Within r²SCAN, an In atom (bonded to 4 O; to 5 O without the defect; 3.93 Å from the defect) at interstitial H (charge -1; as H on metal; nearest metals Zn at 1.7 Å, In at 2.0 Å, Zn at 2.4 Å, Ga at 3.2 Å and In at 3.2 Å) in amorphous In-Ga-Zn oxide (In:Ga:Zn = 4:2:3) (remark: such values missed their lab check, which had only other elements; a learned potential made the glass; usually not the lowest form at this charge) is found to have a ¹¹⁵In nuclear quadrupole coupling constant (C_Q) of 207 MHz and a quadrupole asymmetry parameter η of 0.63.
Within PBE0-D3(BJ)//ωB97X-D3(BJ), gas-phase GaCl2⁺ production via e⁻ + GaCl2(NH3) → GaCl2⁺ + NH3 + 2e⁻ (remark: not checked against measurements) is found to have a 0 K thermochemical threshold energy of 9.11 eV.
The C–H complex (C_O–H_i) in β-gallium(III) oxide (C2/m, No. 12) (charge 0, spin 1/2, on the O site with 3 Ga at a mean 1.91 Å, about Cs symmetry, nucleus: O with 3 Ga at 1.84 to 1.94 Å, 3.0 Å from the atom with the most spin, mean of 2 alike) was studied in r²SCAN on HSE06 geometries (remark: this charge is never the stable one), where its ¹⁷O CQ equals 6.57 MHz and its net unpaired spin inside the atomic Voronoi polyhedron equals 0.015 electrons.
Within rev-vdW-DF2, NO on the Si-terminated (021) facet of TiSi2 in the C49 structure (axis convention a < c < b) (remark: this method missed its lab check on binding energies; the surface itself rearranges) is found to have a ΔG_ads (harmonic approximation, 200 °C, 10 Pa) of -1.47 eV, a ΔG_ads (harmonic approximation, 300 °C, 10 Pa) of -1.21 eV and a ΔG_ads (harmonic approximation, 400 °C, 10 Pa) of -0.95 eV.
Within GGA-PBEsol, off-center C on Al's site in copper dialuminide (I4/mcm, No. 140) (remark: not checked against measurements) is found to have a formation energy relative to the most stable C site in the extreme Cu-rich limit, where a native defect has zero formation energy of 1.01 eV, a formation energy relative to the most stable C site in the extreme Al-rich limit, where a native defect has zero formation energy of 1.45 eV and a formation energy relative to the most stable C site, at the midpoint of the chemical potential range of 1.23 eV.
S on F's site in CaF2 (Fm-3m) was studied in r²SCAN with HSE06 band edges (remark: a further charge may be stable; the carriers may be the host's own; a charge may not be stable; this method missed its lab check), where its most positive stable charge equals 5 e.
The B–N complex (B_C–N_C) in 4H-silicon carbide (P63mc, No. 186) (4H polytype, charge state 0, at the C site with 4 Si neighbors at 1.89 Å and the C site with 4 Si neighbors at 1.88–1.90 Å) was studied in r²SCAN, where its Bader atomic charge at a single Si site (distance to defect centre: 1.1 Å) equals 2.56 e, its Bader atomic charge at a single Si site (distance to defect centre: 2.1 Å) equals 2.76 e, its mean Bader charge on 2 Si atoms at 2.5 Å from the defect centre equals 2.56 e, its mean Bader charge on 2 Si atoms at 3.0 Å from the defect centre equals 2.78 e, its Bader atomic charge at a single Si site (distance to defect centre: 3.3 Å) equals 2.56 e and its mean Bader charge on 2 C atoms at 3.4 Å from the defect centre equals -2.73 e.
Within PW6B95-D3(BJ)//ωB97X-D3(BJ), an intermediate of the gas-phase ligand exchange RhCl(CO)2 + Al(N(CH3)2)3 → Rh(N(CH3)2)(CO)2 + Al(N(CH3)2)2Cl (S = 0, new bonds formed and old bonds not yet broken) (remark: not checked against measurements) is found to have a 298 K enthalpy referenced to the isolated reactants of -232.2 kJ/mol.